{"formula": "HfZrTi2Se8", "sg": "Pmm2", "case": "+5.4% shear strain between [100] and [010]", "xc": "PBE+D3(BJ)", "mean distance to the nearest neighbour [Å]": 2.538, "shortest distance from Zr to its first shell of neighbours [Å]": 2.545, "longest distance from Zr to its first shell of neighbours [Å]": 2.789}
{"formula": "InP3O9", "sg": "Cc", "case": "+1.6% biaxial strain in the (001) plane, other dimensions held", "xc": "DFT (PBE)", "mean distance to the nearest neighbour [Å]": 1.575, "shortest distance from P to its first shell of neighbours [Å]": 1.495, "longest distance from P to its first shell of neighbours [Å]": 1.615}
{"formula": "MgY₄ScFe₂", "sg": "R-3m, rhombohedral", "case": "in the MgY₄ScOs₂ lattice", "xc": "DFT (PBE)", "mean distance to the nearest neighbour [Å]": 3.014, "mean distance from the Fe site to its 14 nearest neighbours [Å]": 3.285}
{"formula": "In₃GaAlAs₅", "sg": "R3m, rhombohedral", "case": "in the In₃GaAlP₅ lattice", "xc": "DFT (r2SCAN)", "mean distance to the nearest neighbour [Å]": 2.442, "mean distance from the As site to its 4 nearest neighbours [Å]": 2.483}
{"formula": "FeCoPd₂B₂", "sg": "Fmm2, orthorhombic", "case": "in the FeCoNi₂B₂ lattice", "xc": "DFT (PBEsol)", "mean distance to the nearest neighbour [Å]": 2.106, "mean distance from the Pd site to its 15 nearest neighbours [Å]": 2.443}
{"formula": "Si₆C₄SnGe", "sg": "P1, triclinic", "case": "(001) biaxial strain, ε_∥ = +1%, ε_⊥ = 0", "xc": "DFT (r2SCAN)", "mean distance to the nearest neighbour [Å]": 2.015, "shortest distance from Sn to its first shell of neighbours [Å]": 2.485, "longest distance from Sn to its first shell of neighbours [Å]": 2.536}
{"formula": "NbW₃S₈", "sg": "P-6m2, hexagonal", "case": "(0001) biaxial strain, ε_∥ = +2.4%, ε_⊥ = 0", "xc": "PBE+D3(BJ)", "mean distance to the nearest neighbour [Å]": 2.438, "shortest distance from Nb to its first shell of neighbours [Å]": 2.458, "longest distance from Nb to its first shell of neighbours [Å]": 2.458}
{"formula": "YScSi2O7", "sg": "C2", "case": "+5.4% shear strain between [010] and [100]", "xc": "DFT (PBEsol)", "mean distance to the nearest neighbour [Å]": 1.731, "shortest distance from Sc to its first shell of neighbours [Å]": 2.065, "longest distance from Sc to its first shell of neighbours [Å]": 2.157}
{"formula": "NbMoS₃Se", "case": "sheet", "xc": "DFT (PBE)", "mean distance to the nearest neighbour [Å]": 2.451, "height between the outermost atoms [Å]": 3.268, "lattice constant a [Å]": 3.313, "lattice constant b [Å]": 5.738, "mean distance from the Mo site to its 6 nearest neighbours [Å]": 2.470}
{"formula": "rutile SnO2", "sg": "P42/mnm", "case": "+2.4% biaxial strain in the (110) plane, other dimensions held", "xc": "DFT (PBEsol)", "mean distance to the nearest neighbour [Å]": 2.092, "shortest distance from Sn to its first shell of neighbours [Å]": 2.076, "longest distance from Sn to its first shell of neighbours [Å]": 2.123}
{"formula": "Sn2STe", "sg": "C2/m", "case": "on the lattice of Ge2STe", "xc": "DFT (PBEsol)", "mean distance to the nearest neighbour [Å]": 2.780, "mean distance from the Sn site to its 6 nearest neighbours [Å]": 2.842}
{"formula": "InScS₃", "case": "sheet, in the BiScS₃ lattice", "xc": "PBE+D3(BJ)", "mean distance to the nearest neighbour [Å]": 2.517, "height between the outermost atoms [Å]": 6.301, "mean distance from the In site to its 3 nearest neighbours [Å]": 2.585}